According to r²SCAN Berry phase and orbital centroids, hBN:C [C_B at (0,0), (1,1), (2,0) + C_N at (0,-1), (0,0), (1,1), strain (+1%, 0%)] has a Stark dipole of 19.5 D.
According to r2SCAN, langasite-type catangasite has a net magnetic moment of 0.00 μB/atom.
According to r²SCAN, Ga-doped Ge (10^20.7 cm⁻³) grown at 720 °C (remark: in holes, at the solubility limit) has a log10 of the doping limit per cm³ of 20.83.
According to HSE06, chalcopyrite CuBTe2 has a calculated band gap of 1.86 eV.